Simulation summary

When the ligand transfer F* + AlCl(CH3)2 → Cl* + AlF(CH3)2, which hands Cl to a top Zr atom (originally bonded to 5 F and 3 O; already with 2 Cl in place of as many F) on fluorine-terminated m-ZrO2(-111) with a F surface density of 18.0 nm⁻² (1.33 nm² cell) is calculated with r²SCAN+rVV10 (remark: the starting surface has a lower form; the surface is metastable, as it has a lower form), the r(Cl-Zr) at the TS, bond formed is 3.31 Å, the r(Al-F) at the TS, bond formed is 1.98 Å, the r(Al-Cl) at the TS, bond broken is 2.89 Å, the F-Zr distance at the transition state, a bond that the reaction breaks, shorter of two is 2.23 Å, the F–Zr distance at the saddle point, longer of two bonds broken by the reaction is 2.37 Å and the ω_imag at the TS, lower bound on its absolute value is 74 1/cm.
We ran r²SCAN+rVV10 on the ligand transfer F* + SiCl4 → Cl* + SiFCl3, which hands Cl to the added Zr atom (originally bonded to 6 F; already with 1 Cl in place of as many F) on β-ZrF4(100) with one added ZrF4 unit (1.54 nm² cell) and found that its r(Cl-Zr) at the TS, bond formed is 2.58 Å, its r(Si-F) at the TS, bond formed is 1.86 Å, its r(Si-Cl) at the TS, bond broken is 2.28 Å, its r(F-Zr) at the TS, bond broken is 2.10 Å and its ω_imag at the TS, lower bound on its absolute value is 40 1/cm.